Simulation summary

According to LDA, YN (space group P4/nmm) (remark: doubtful: it includes the strain energy of another functional's geometry) has an energy relative to the rock-salt phase of 501.1 meV/atom.

At the r²SCAN level, NaCl (space group P63/mmc) (started as P-62m) (remark: doubtful: it includes the strain energy of another functional's geometry) shows an energy relative to the rock-salt phase of 66.11 meV/atom.

According to WC, zinc-blende PbTe (remark: doubtful: it includes the strain energy of another functional's geometry) has an energy relative to the rock-salt phase of 293.4 meV/atom.

At the PBE+D3(BJ) level, wurtzite MgO (space group P63mc) shows an energy relative to the rock-salt phase of 153.6 meV/atom.

According to LDA, AgCl (space group P63mc) (remark: doubtful: it includes the strain energy of another functional's geometry) has an energy relative to the rock-salt phase of 42.84 meV/atom.

According to PBE, zinc-blende TaC (remark: doubtful: it includes the strain energy of another functional's geometry) has an energy relative to the rock-salt phase of 523.2 meV/atom.

According to MS2, CsCl (space group P63/mmc) has an energy relative to the rock-salt phase of 46.81 meV/atom.

According to MACE-MPA-0 (machine-learned potential), GeSe (space group P63/mmc) (remark: doubtful: it includes the strain energy of another functional's geometry) has an energy relative to the rock-salt phase of 29.35 meV/atom.